First-principles data

When As3BGa2 (I-4m2) (+1.5% biaxial strain in the (001) plane) is calculated with DFT-r2SCAN, the strain component in the direction normal to (001) is -1.067 %.

We ran PET-MAD-S 1.6 (machine-learned potential) on AlInMgSe4 (I-4) and found that its bulk modulus B is 34 GPa.

When NbAgCu4 (F-43m) is calculated with DFT-r2SCAN, the average volume per atom is 13.3 Å³ per atom.

We ran DFT-PBEsol on Ag2HfZr (P4mm) and found that its lowest q = 0 optical phonon frequency ν_opt (minus sign if imaginary) is 118.6 cm-1, its ρab (phonon-limited, 300 K) is 13.87 μΩ-cm, its ρc (phonon-limited, 300 K) is 16.88 μΩ-cm, its λe-ph is 0.259 and its conduction-electron mean free path at 300 K is 9.201 nm.

When AuCuZr4 (Cmmm) is calculated with DFT-r2SCAN, the E_form is -0.29 eV per atom.

We ran r²SCAN+rVV10 on sodium tin tribromide (Cmc21) and found that its average volume per atom is 31.6 Å³ per atom.

We ran DFT-r2SCAN on BaSi4Sr (C2221) and found that its bulk modulus B is 60 GPa.

When CsI6Nb (R-3m) is calculated with DFT-r2SCAN (remark: doubtful), the mean clamped-ion dielectric constant is 5.734 and the directionally averaged long-wavelength refractive index is 2.395.

When MgNY3 (Pm-3m) (+3% biaxial strain in the (001) plane) is calculated with DFT-HSE06, the computed bandgap energy is 0.00 eV.

When Ba3Mg2As4 (C2/m) is calculated with DFT-PBEsol, the average volume per atom is 28.7 Å³ per atom.

We ran DFT (LDA) on InAl4N5 (R-3m) (at 8 GPa) and found that its average volume per atom is 8.7 Å³ per atom.

We ran DFT-PBEsol on Ba4O3 (P-43m) (+1.2% biaxial strain in the (111) plane) and found that its lowest q = 0 optical phonon frequency ν_opt (minus sign if imaginary) is 76.75 cm-1.